Calculated properties

a single Pd adatom at an A step (with a square microfacet) of Au(111); r²SCAN+rVV10; distance to the nearest Au atom (at the step's foot) 2.65 Å; Bader charge (at the step's foot) 0.06 e; magnitude of its Hirshfeld spin moment (at the step's foot) 0.00 μB